Q: What does DFT-PBEsol give for a tin dopant on an aluminum site in ruthenium aluminide (R-3m, no. 166) (-1.5% biaxial strain in the (111) plane, 1/16 doping)?
A: The lattice parameter a is 4.145 angstrom, the c-axis length is 5.257 angstrom, the mean distance between the dopant and its 8 nearest neighbours is 2.608 angstrom and the volume change per atom is 0.934 %.